crystal	symmetry	case	theory	energy relative to the unstrained cell [meV/atom]	mean in-plane stress, positive in tension [GPa]
La-Co compound La₂Co₃	Cmce, orthorhombic	+2% biaxial strain in (001), no Poisson relaxation	MACE-MPA-0 (machine-learned potential)	6.981	2.747